rMS-RPBEl gives Ga₆S₆TeSe₂ [C2/m, no. 12] (remark: doubtful: it includes the strain energy of another functional's geometry) an alloy formation enthalpy from the R-3m parent compounds Ga₂S₂Te and Ga₂S₂Se of 13.46 meV per atom.